Calculated properties

When an isolated neutral Mg–In atom pair (best candidate found for the electronic ground state) is calculated with scalar-relativistic r2SCAN, the energy separation of the two lowest-lying electronic configurations found at an internuclear distance of 0.8 Å is 0.36 eV, the energy separation of the two lowest-lying electronic configurations found at an internuclear distance of 0.9 Å is 0.35 eV, the energy separation of the two lowest-lying electronic configurations found at an internuclear distance of 1 Å is 0.89 eV, the energy separation of the two lowest-lying electronic configurations found at an internuclear distance of 1.4 Å is 1 eV, the energy separation of the two lowest-lying electronic configurations found at an internuclear distance of 1.5 Å is 0.84 eV and the energy separation of the two lowest-lying electronic configurations found at an internuclear distance of 1.6 Å is 0.67 eV. We ran scalar-relativistic r2SCAN on an isolated neutral He–Hg atom pair (best candidate found for the electronic ground state) and found that its energy separation of the two lowest-lying electronic configurations found at an internuclear distance of 0.35 Å is 0.21 eV, its energy separation of the two lowest-lying electronic configurations found at an internuclear distance of 0.4 Å is 0.06 eV, its energy separation of the two lowest-lying electronic configurations found at an internuclear distance of 0.45 Å is 0.02 eV, its energy separation of the two lowest-lying electronic configurations found at an internuclear distance of 0.5 Å is 0.05 eV, its energy separation of the two lowest-lying electronic configurations found at an internuclear distance of 0.6 Å is 0.09 eV and its energy separation of the two lowest-lying electronic configurations found at an internuclear distance of 0.7 Å is 0.19 eV. When an isolated pair of neutral Fe and As atoms (lowest electronic state found) is calculated with scalar-relativistic r2SCAN, the energy separation of the two lowest-lying electronic configurations found at an internuclear distance of 1 Å is 0.17 eV, the energy separation of the two lowest-lying electronic configurations found at an internuclear distance of 1.1 Å is 0.08 eV, the energy separation of the two lowest-lying electronic configurations found at an internuclear distance of 1.2 Å is 0.14 eV, the energy separation of the two lowest-lying electronic configurations found at an internuclear distance of 1.3 Å is 0.08 eV, the energy separation of the two lowest-lying electronic configurations found at an internuclear distance of 1.4 Å is 0.30 eV and the energy separation of the two lowest-lying electronic configurations found at an internuclear distance of 1.5 Å is 0.29 eV. We ran scalar-relativistic r2SCAN on an isolated neutral Si–Bi atom pair (best candidate found for the electronic ground state) and found that its energy separation of the two lowest-lying electronic configurations found at an internuclear distance of 0.25 Å is 0.80 eV, its energy separation of the two lowest-lying electronic configurations found at an internuclear distance of 0.3 Å is 0.50 eV, its energy separation of the two lowest-lying electronic configurations found at an internuclear distance of 0.35 Å is 0.84 eV, its energy separation of the two lowest-lying electronic configurations found at an internuclear distance of 0.4 Å is 0.63 eV, its energy separation of the two lowest-lying electronic configurations found at an internuclear distance of 0.45 Å is 0.04 eV and its energy separation of the two lowest-lying electronic configurations found at an internuclear distance of 0.5 Å is 0.20 eV. When an isolated neutral Be–Tl atom pair (best candidate found for the electronic ground state) is calculated with scalar-relativistic r2SCAN, the energy separation of the two lowest-lying electronic configurations found at an internuclear distance of 2 Å is 0.33 eV, the energy separation of the two lowest-lying electronic configurations found at an internuclear distance of 2.2 Å is 0.65 eV and the energy separation of the two lowest-lying electronic configurations found at an internuclear distance of 2.4 Å is 0.37 eV. We ran scalar-relativistic r2SCAN on an isolated neutral C–Al atom pair (best candidate found for the electronic ground state) and found that its energy separation of the two lowest-lying electronic configurations found at an internuclear distance of 0.25 Å is 0.44 eV, its energy separation of the two lowest-lying electronic configurations found at an internuclear distance of 0.3 Å is 0.28 eV, its energy separation of the two lowest-lying electronic configurations found at an internuclear distance of 0.35 Å is 0.05 eV, its energy separation of the two lowest-lying electronic configurations found at an internuclear distance of 0.4 Å is 0.56 eV, its energy separation of the two lowest-lying electronic configurations found at an internuclear distance of 1.1 Å is 0.98 eV and its energy separation of the two lowest-lying electronic configurations found at an internuclear distance of 1.2 Å is 0.08 eV. When an isolated neutral Ar–Sb atom pair (best candidate found for the electronic ground state) is calculated with scalar-relativistic r2SCAN, the energy separation of the two lowest-lying electronic configurations found at an internuclear distance of 0.9 Å is 0.20 eV, the energy separation of the two lowest-lying electronic configurations found at an internuclear distance of 2.2 Å is 0.74 eV, the energy separation of the two lowest-lying electronic configurations found at an internuclear distance of 2.4 Å is 0.02 eV, the energy separation of the two lowest-lying electronic configurations found at an internuclear distance of 2.6 Å is 0.53 eV and the energy separation of the two lowest-lying electronic configurations found at an internuclear distance of 2.8 Å is 0.93 eV. We ran scalar-relativistic r2SCAN on an isolated pair of neutral Co and Hg atoms (lowest electronic state found) and found that its energy separation of the two lowest-lying electronic configurations found at an internuclear distance of 1.4 Å is 0.22 eV, its energy separation of the two lowest-lying electronic configurations found at an internuclear distance of 1.6 Å is 0.17 eV, its energy separation of the two lowest-lying electronic configurations found at an internuclear distance of 1.8 Å is 0.11 eV, its energy separation of the two lowest-lying electronic configurations found at an internuclear distance of 2 Å is 0.13 eV and its energy separation of the two lowest-lying electronic configurations found at an internuclear distance of 2.2 Å is 0.10 eV.